HSE06 on r2SCAN geometries predicts that an O atom (bonded to 3 In and 1 Ga; 3.43 Å from the defect) at interstitial H (charge -1; as a hydroxyl; nearest metals Ga at 2.3 Å, In at 2.7 Å, In at 2.8 Å, In at 2.9 Å and In at 3.1 Å) in amorphous indium gallium oxide with an atomic In:Ga ratio of 3:1 (remark: such values missed their lab check; a learned potential made the glass; metals trap two of the electrons, and in HSE06 such forms are almost never as stable as charge +1; includes a lasting rearrangement of the glass) has a NQCC C_Q for ¹⁷O of 2.60 MHz.
r2SCAN with semicore states predicts that an O atom (bonded to 1 Ga and 3 Zn at 1.84 to 2.11 Å) (the lower in coupling of 2 such) in amorphous gallium zinc oxide with an atomic Ga:Zn ratio of 1:1 (pristine structure from quench run 7) (remark: such values missed their lab check; a learned potential made the glass) has a NQCC C_Q for ¹⁷O of -2.66 MHz.